Calculated properties

formula, case, theory, remark, result
an O vacancy with added H and F near the interface of amorphous SiO2 on amorphous InGaZnO4, 0.3 Å into the amorphous SiO2 from interface 1, HSE06 hybrid DFT, one site in one model, net spin moment (charge state +2) 0.00 μB
cyclo-CH2CH2CH2CHCHCH_ads at the Si/Ti-terminated Ti5Si3(0001) surface, -, RPBE//rev-vdW-DF2, the same calculation in rev-vdW-DF2 missed its lab check; the program warned about an electronic state, formation energy (against CH4(g) and H2(g)) 5.94 eV